At the HSE06 on r2SCAN geometries level, a Zn atom (bonded to 4 O at 1.93 to 2.03 Å) in amorphous In-Ga-Zn oxide (In:Ga:Zn = 1:1:4) (defect-free, quenched sample 4) (remark: such values missed their lab check; a learned potential made the glass) shows a ⁶⁷Zn NQCC (C_Q) of -13.6 MHz.